Calculated properties

At the DFT (r2SCAN) level, a neutral Zr vacancy (next to 4 Ag and 8 Zr) in HfZr4Ag (P4/mmm) (24-atom cell) shows a mean density of states in a window of roughly ±0.4 eV centred on E_F of 1.119 states/eV per atom.
At the DFT (r2SCAN) level, Al2AuPtCa (Fmm2, #42) shows a mean density of states in a window of roughly ±0.4 eV centred on E_F of 0.452 states/eV per atom, a Voigt–Reuss–Hill shear modulus of 27.30 GPa, a Hill-averaged Young's modulus of 74.82 GPa, a polycrystalline Poisson's ratio ν (Hill average) of 0.370, a v_L (polycrystal) of 4.004 km/s and a polycrystalline transverse sound velocity of 1.817 km/s.
According to optB86b-vdW, Ta substituting for Zr in Zr2AgS4 (I41/amd) (1 in 8) has a mean density of states in a window of roughly ±0.4 eV centred on E_F of 0.370 states/eV per atom.
According to vdW-DF3-opt1, Ga3CuTi3 (C2/m, #12) has a mean density of states in a window of roughly ±0.4 eV centred on E_F of 0.751 states/eV per atom.
According to hybrid DFT (HSE06), Li(Cu) in CuIr7 (Fm-3m, #225) (substitution level 1/4) has a mean density of states in a window of roughly ±0.4 eV centred on E_F of 0.758 states/eV per atom.
According to DFT (LDA), Au(Ru) (site 3 of 3) in Ru5Mo2 (R-3m, #166) (Au doping level: 20%) has a mean density of states in a window of roughly ±0.4 eV centred on E_F of 0.956 states/eV per atom.
According to DFT (PBEsol), V(Sn)^{×} in SnAg3Mg4 (R-3m, #166) (32-atom supercell) has a mean density of states in a window of roughly ±0.4 eV centred on E_F of 0.305 states/eV per atom.
At the DFT (PBEsol) level, V(P)^{×} (3-fold site) in PdMnP (P31m, #157) (27-atom supercell) shows a mean density of states in a window of roughly ±0.4 eV centred on E_F of 0.683 states/eV per atom, a spin polarisation of the electronic states near the Fermi level of -34.25 %, a net spin magnetic moment per cell of 21.6 Bohr magnetons and a largest atomic spin magnetic moment of 2.888 Bohr magnetons.
At the LAK level, Sb(Si) (site 5 of 5) in Ru8GeSi7 (P4/mmm, #123) (Sb doping level: 14.3%) shows a mean density of states in a window of roughly ±0.4 eV centred on E_F of 0.246 states/eV per atom.
At the DFT (r2SCAN) level, Au6La5Ca (Immm, #71) shows a mean density of states in a window of roughly ±0.4 eV centred on E_F of 0.766 states/eV per atom.
According to hybrid DFT (HSE06), a neutral Al vacancy in PdCuAl2 (P4/mmm) (32-atom cell) has a mean density of states in a window of roughly ±0.4 eV centred on E_F of 0.210 states/eV per atom.
According to r²SCAN+rVV10, Sr(In)^{×} (6-fold site) in In5Sr (F-43m, #216) (24-atom supercell) has a mean density of states in a window of roughly ±0.4 eV centred on E_F of 0.460 states/eV per atom.
According to DFT (PBEsol), Hg(In) in Ga2InY5 (Fmmm, #69) (substitution level 1/4) has a mean density of states in a window of roughly ±0.4 eV centred on E_F of 1.038 states/eV per atom.
At the DFT (r2SCAN) level, I(Se) (site 2 of 8) in Pt5Se8Te2 (P3m1, #156) (substitution level 1/32) shows a mean density of states in a window of roughly ±0.4 eV centred on E_F of 0.325 states/eV per atom.
According to r²SCAN+rVV10+SOC, W substituting for Ta (site 2 of 2) in Ta3Ti2VC6 (P-1) (1 in 6) has a mean density of states in a window of roughly ±0.4 eV centred on E_F of 0.352 states/eV per atom.
At the DFT (r2SCAN) level, MnP-type NiSi (Pnma) shows a mean density of states in a window of roughly ±0.4 eV centred on E_F of 0.268 states/eV per atom.
At the hybrid DFT (HSE06) level, Y(i)^{×} in ScYCSe (P63mc, #186) (32-atom supercell) shows a mean density of states in a window of roughly ±0.4 eV centred on E_F of 0.227 states/eV per atom.
According to BEEF-vdW, CGe3 (Pmmn, #59) has a mean density of states in a window of roughly ±0.4 eV centred on E_F of 0.076 states/eV per atom.
At the hybrid DFT (HSE06) level, AlGa8Sc2 (P4/mmm, #123) shows a mean density of states in a window of roughly ±0.4 eV centred on E_F of 0.299 states/eV per atom.
At the hybrid DFT (HSE06) level, Ge substituting for As (next to 4 Al) in GaAl3N2As2 (P3m1) (1 in 8) shows a mean density of states in a window of roughly ±0.4 eV centred on E_F of 0.094 states/eV per atom.
According to hybrid DFT (HSE06), MnFe2Pd4Ni5 (P4/mmm) has a mean density of states in a window of roughly ±0.4 eV centred on E_F of 0.300 states/eV per atom, a spin polarisation of the electronic states near the Fermi level of -14.32 % and a largest atomic spin magnetic moment of 4.045 Bohr magnetons.
At the optB88-vdW level, RuZr5Sb3 (P63/mcm, #193) shows a mean density of states in a window of roughly ±0.4 eV centred on E_F of 0.783 states/eV per atom.
At the HSE03 level, Zn10Ni2Sc (P-1, #2) shows a mean density of states in a window of roughly ±0.4 eV centred on E_F of 0.354 states/eV per atom.
At the v2-sregTM level, InSrB2O6 (R-3, #148) shows a mean density of states in a window of roughly ±0.4 eV centred on E_F of 0.458 states/eV per atom.
At the DFT (r2SCAN) level, Zn(Cu) (next to 8 Cu) in beta1-AlCu3 (Fm-3m, #225) (substitution level 1/24) (remark: doubtful: the k-mesh, or the interpolation on it, may be too coarse) shows a mean density of states in a window of roughly ±0.4 eV centred on E_F of 0.263 states/eV per atom.
At the DFT (r2SCAN) level, Ni(Co) in Al5CoRh4 (P4/mmm, #123) (substitution level 1/4) shows a mean density of states in a window of roughly ±0.4 eV centred on E_F of 0.263 states/eV per atom, a spin polarisation of the electronic states near the Fermi level of 19.53 % and a largest atomic spin magnetic moment of 1.034 Bohr magnetons.
At the r²SCAN+rVV10 level, Ir(Si) in gupeiite (Fe3Si) (substitution level 1/8) shows a mean density of states in a window of roughly ±0.4 eV centred on E_F of 0.726 states/eV per atom, a spin polarisation of the electronic states near the Fermi level of -41.76 %, a net spin magnetic moment per cell of 55.25 Bohr magnetons and a largest atomic spin magnetic moment of 2.686 Bohr magnetons.
According to hybrid DFT (HSE06), Zr substituting for Mo in MoN (P3m1) (1 in 18) has a mean density of states in a window of roughly ±0.4 eV centred on E_F of 0.434 states/eV per atom.
At the optPBE-vdW level, Co(Ni) in NiRhSi2 (P4mm, #99) (Co doping level: 25%) shows a mean density of states in a window of roughly ±0.4 eV centred on E_F of 0.543 states/eV per atom.
At the DFT (r2SCAN) level, TiHf3Sc6N8 (Cm, #8) shows a mean density of states in a window of roughly ±0.4 eV centred on E_F of 0.344 states/eV per atom and an energy relative to the composition-weighted average of Sc3Hf2N4 and Sc3Ti2N4 in their R-3m forms of 3.724 meV/atom.
At the hybrid DFT (HSE06) level, Zr(Nb) (site 1 of 2) in Nb3CoS6 (P6322, #182) (substitution level 1/12) (remark: doubtful: a missing or small moment may come from starting with too little spin, or none) shows a mean density of states in a window of roughly ±0.4 eV centred on E_F of 0.192 states/eV per atom.
At the DFT (PBEsol) level, Sc substituting for Nb in NbIr (P4/mmm) (1 in 16) shows a mean density of states in a window of roughly ±0.4 eV centred on E_F of 0.833 states/eV per atom.